Computed values

Formula, System, Theory, CBM effective mass [mₑ]
T2-Al₂MgC₂, -0.8% equibiaxial strain in (112̄0), SCAN, 0.37